{"formula": "Pb2STe", "sg": "R-3m", "case": "R-3m order with 25% unlike pairs", "xc": "hybrid DFT (HSE06)", "theoretical energy gap [eV]": 0.91}
{"formula": "TlRhRuTi", "sg": "F-43m, no. 216", "case": "on the lattice of TiRuRhAl", "xc": "hybrid DFT (HSE06)", "theoretical energy gap [eV]": 0.00}
{"formula": "Ru₂V₂Ti₂ScZr", "sg": "P-4m2, no. 115", "xc": "DFT (PBEsol)", "volume per atom [Å³/atom]": 15.9}
{"formula": "Al₄NiPtAgIr", "sg": "Pmmm, no. 47", "xc": "vdW-DF-C09", "remark": "doubtful: it includes the strain energy of another functional's geometry", "ΔEf [eV/atom]": -0.64}
{"formula": "Co₅Pt₆Si", "sg": "Cmmm, no. 65", "xc": "HISS", "total magnetic moment per atom [μB per atom]": 1.05}
{"formula": "PtTiZr₂Se₈", "sg": "P2/m, no. 10", "case": "at 2 GPa", "xc": "r2SCAN+rVV10", "remark": "doubtful: the average over energy may be far from the value at the Fermi level itself, and can even change the other way", "density of states N(E) averaged over approximately EF ± 0.4 eV [states/eV per atom]": 0.180}
{"formula": "In3Al3S2Te4", "sg": "Cm", "xc": "rev-vdW-DF2", "orientationally averaged effective hole mass (harmonic average) [m₀]": 0.483}
{"formula": "ZnCs₂GeSe₄", "sg": "P4/nbm, no. 125", "xc": "DFT (LDA)", "theoretical energy gap [eV]": 1.44}